{"compound": "W3Ti2CN4", "space_group": "No. 156", "system": "under biaxial strain of -1% in the (0001) plane", "method": "PET-MAD-S 1.6 (machine-learned potential)", "volume [Å^3/atom]": 9.9}
{"compound": "Pb2ZrTiO6", "space_group": "Pmm2", "system": "+1.5% biaxial strain in the (010) plane", "method": "DFT-PBEsol", "largest Pb–ligand distance in the first coordination shell [Å]": 2.915, "out-of-plane strain ε⊥ for the (010) orientation [%]": -1.020}
{"compound": "Mo3WS7Se", "space_group": "No. 156", "system": "ε_[1-100] = -4.5%, uniaxial", "method": "HSE06@PBE", "calculated minimum vertical band gap [eV]": 1.965}
{"compound": "ZrTi3Si3Ge", "space_group": "Pm", "system": "-4.5% biaxial strain in the (001) plane", "method": "DFT-PBE", "electronic density of states near the Fermi level (within about 0.2 eV) [states/eV per atom]": 0.398}